DFT results

- HfTaV2O6 (space group R3): HSE06 net magnetization 0.10 μ_B/atom
- Cr2Ni2AgAu3 (space group Fmmm), in the Cr2Pd2AgAu3 lattice: HSE06 net magnetization 1.42 μ_B/atom
- MgMn2O3 (space group C2/m): PBEsol net magnetization 1.60 μ_B/atom
- perovskite SrVO3: r²SCAN net magnetization 0.20 μ_B/atom
- BiMnO3 (space group R3): vdW-DF-C09 (remark: not the ground state) net magnetization 0.20 μ_B/atom [measured: BiMnO3 (phase not stated): saturation moment per atom 0.72 μB (bulk, low temperature, per perovskite unit cell)]
- Fe3B (space group I-42m), -1.5% isotropic strain within the (001) plane: PBEsol net magnetization 1.25 μ_B/atom
- UNi4In (space group F-43m): PBEsol+SOC net magnetization 0.01 μ_B/atom
- CrCu3 (space group Pmmn), -2% isotropic strain within the (001) plane: r²SCAN net magnetization 0.00 μ_B/atom
- Mg2NiGaO6 (space group R3), -1% isotropic strain within the (0001) plane: PBEsol net magnetization 0.10 μ_B/atom
- Pt2CoAl2 (space group I4/mmm): r²SCAN net magnetization 0.39 μ_B/atom
- cubic RbNiF3: LAK net magnetization 0.00 μ_B/atom [measured: RbNiF3 (6H hexagonal perovskite, P63/mmc): saturation moment per atom 0.152 μB (4.2 K)]
- HfZrPtCo (space group F-43m): MS0 net magnetization 0.33 μ_B/atom